Calculated properties

1. Lu$_2$AlNbO$_7$ [Cm], (001) biaxial strain, ε = +0.8%: vdW-DF-cx energy relative to the unstrained cell 1.097 meV/atom, mean in-plane stress, positive in tension 1.546 GPa
2. HgMgS$_2$ [R3m]: r2SCAN hole mass (harmonic mean over directions) 0.353 m_e
3. Ag$_2$HgSnS$_2$Se$_2$ [C2]: PBEsol energy relative to the Fmm2 order -0.073 meV/atom
4. Ba$_3$SrTaNbO$_9$ [P3m1]: PBEsol volume 15.5 Å³/atom
5. Ge$_2$H$_8$N$_2$ [P2$_1$/c]: rVV10 volume 10.7 Å³/atom
6. Cu3Au-type SnNi$_3$: OFR2 density of states within about 0.2 eV of the Fermi level 0.685 states/eV per atom, mean Fermi velocity 1.477 10⁵ m/s
7. NaMg$_2$InSe$_4$ [Aem2]: PBEsol electron effective mass 0.19 m_e
8. Rb$_2$LiAuH$_6$ [I4/mmm]: PBEsol hole mass (harmonic mean over directions) 0.765 m_e, shear modulus (Hill average) 11.87 GPa, Young's modulus (Hill average) 28.51 GPa, elastic constant C11 33.09 GPa, elastic constant C12 5.61 GPa
9. Hf$_2$V$_3$Rh [R$\bar{3}$m]: BLYP volume 16.9 Å³/atom
10. V$_3$WSi$_2$C$_6$ [P3m1], P3m1-type order, 33% pairs of dissimilar atoms: PBEsol volume 11.2 Å³/atom
11. BaSrSb$_2$O$_6$ [Cm]: r2SCAN (remark: doubtful: two programs disagree under PBEsol) refractive index at 589 nm 3.487
12. HfO₆RuSr₂ [C2/m], at p = 10 GPa: PBEsol+SOC density of states within about 0.2 eV of the Fermi level 0.269 states/eV per atom, largest spin moment on one atom 1.358 μB, largest orbital moment on one atom, in size 0.045 μB
13. Hf8Co3Cu [C222]: r2SCAN density 12.93 g/cm³, mean distance to the nearest neighbour 2.664 Å, lattice constant a 5.444 Å, lattice constant b 8.909 Å, lattice constant c 8.837 Å, mean distance from the Hf site to its 15 nearest neighbours 3.132 Å
14. Zr$_5$O$_8$ [R$\bar{3}$m]: PBEsol density of states within about 0.4 eV of the Fermi level 0.235 states/eV per atom
15. Hg2BeTe3 [P-3m1]: HISS density of states within about 0.2 eV of the Fermi level 0.433 states/eV per atom
16. RbCuCaS$_2$ [Cmme]: PET-OMAD-S (machine-learned potential) formation energy -1.18 eV/atom